Calculated properties

crystal & space group & functional & hole eff. mass (in-plane) [m0] & density-of-states mass md* for holes [m0] & NV (300 K) [cm⁻³] & separation of the two highest valence bands in the VBM spin channel [eV] & energy separation between the spin-up and spin-down valence-band maxima [eV] \\
\hline
AgCrP2Se6 & No. 5 & r2SCAN+rVV10 & 0.88 & 0.75 & 1.6e+19 & 0.22 & 0.07 \\
SrNpBr6 & No. 12 & r2SCAN+rVV10 & 7.8 & 3.5 & 1.6e+20 & 0.01 & 0.48 \\
GdInCl6 & No. 5 & r2SCAN+rVV10 & 7.2 & 3.0 & 1.3e+20 & 0.10 & 0.10 \\
V2P4S13 & P-1 & r2SCAN+rVV10 & 6.3 & 5.4 & 3.2e+20 & 0.08 & 0.02 \\